DFT results

At the DFT-r2SCAN level, Cu3 Sr2 Zn5 (space group P-4m2) shows an interband ε2 (0.5 eV) of 90, an interband ε2 (0.75 eV) of 60, an interband ε2 (1 eV) of 45, an interband ε2 (1.25 eV) of 31, an interband ε2 (1.5 eV) of 23 and an interband ε2 (2 eV) of 11.
At the DFT-r2SCAN level, Al3 Pd2 Rh1 (space group P-3m1) shows an interband ε2 (0.5 eV) of 48, an interband ε2 (0.75 eV) of 18, an interband ε2 (1 eV) of 8.8, an interband ε2 (1.25 eV) of 4.5, an interband ε2 (1.5 eV) of 3.8 and an interband ε2 (2 eV) of 5.1.
According to DFT-r2SCAN, Al2 Au1 Pd1 Sr1 (space group P4/nmm) has an interband ε2 (0.5 eV) of 66, an interband ε2 (0.75 eV) of 54, an interband ε2 (1 eV) of 42, an interband ε2 (1.25 eV) of 26, an interband ε2 (1.5 eV) of 17 and an interband ε2 (2 eV) of 15.
At the DFT-r2SCAN level, Al3 Hf3 Pd1 (space group Cmcm) shows an interband ε2 (0.5 eV) of 48, an interband ε2 (0.75 eV) of 36, an interband ε2 (1 eV) of 28, an interband ε2 (1.25 eV) of 29, an interband ε2 (1.5 eV) of 24 and an interband ε2 (2 eV) of 15.
At the DFT-r2SCAN level, C1 Ga1 Mn3 (space group Pm-3m) shows an interband ε2 (3 eV) of 13 and an interband ε2 (5 eV) of 9.8.
According to DFT-r2SCAN, Co1 Nb1 Ru1 Zn1 (space group F-43m) has an interband ε2 (3 eV) of 33 and an interband ε2 (5 eV) of 8.7.
At the DFT-r2SCAN level, Ir6 Mo1 Ti5 (space group Immm) shows an interband ε2 (0.5 eV) of 25, an interband ε2 (0.75 eV) of 21, an interband ε2 (1 eV) of 20, an interband ε2 (1.25 eV) of 24, an interband ε2 (1.5 eV) of 36 and an interband ε2 (2 eV) of 37.
At the DFT-r2SCAN level, Ag1 Ca2 Ga3 (space group Fmmm) shows an interband ε2 (0.5 eV) of 42, an interband ε2 (0.75 eV) of 31, an interband ε2 (1 eV) of 21, an interband ε2 (1.25 eV) of 18, an interband ε2 (1.5 eV) of 19 and an interband ε2 (2 eV) of 17.
At the DFT-r2SCAN level, Ga3 Mg1 Pd4 (space group R-3m) shows an interband ε2 (0.5 eV) of 109, an interband ε2 (0.75 eV) of 37, an interband ε2 (1 eV) of 12, an interband ε2 (1.25 eV) of 5.3, an interband ε2 (1.5 eV) of 3.1 and an interband ε2 (2 eV) of 3.2.
At the DFT-r2SCAN level, Ga5 In5 Sn1 (space group P-6m2) shows an interband ε2 (3 eV) of 6.4 and an interband ε2 (5 eV) of 1.4.
According to DFT-r2SCAN, Ga1 Pt5 Zn4 (space group P4/mmm) has an interband ε2 (3 eV) of 11 and an interband ε2 (5 eV) of 6.8.
At the DFT-r2SCAN level, NiPdAs (space group Pnma) shows an interband ε2 (3 eV) of 11 and an interband ε2 (5 eV) of 7.1.
At the DFT-r2SCAN level, Fe2 Pt3 Rh1 (space group Cmmm) shows an interband ε2 (3 eV) of 18 and an interband ε2 (5 eV) of 6.2.
According to r2SCAN+rVV10, Hf2 In1 Te4 (space group P2/m) has an interband ε2 (3 eV) of 7.5 and an interband ε2 (5 eV) of 12.
According to DFT-r2SCAN, Au2 Cu1 Zn6 (space group C2/m) has an interband ε2 (0.5 eV) of 83, an interband ε2 (0.75 eV) of 41, an interband ε2 (1 eV) of 35, an interband ε2 (1.25 eV) of 32, an interband ε2 (1.5 eV) of 27 and an interband ε2 (2 eV) of 19.
According to DFT-r2SCAN, Fe4 Sc1 Ta1 (space group F-43m) has an interband ε2 (3 eV) of 16 and an interband ε2 (5 eV) of 9.1.